Calculated properties

wurtzite AlN (P63mc), Ge on Al's site next to Zn on Al's site, in its lowest form at each charge / HSE06 (remark: the pair may not be bound; not checked against measurements) / transition level above valence band (0/-2) 5.19 eV / pressure coefficient of the transition level's height above the valence band (0/-2) 29 meV/GPa / pressure coefficient of the transition level's depth below the conduction band (0/-2) 14 meV/GPa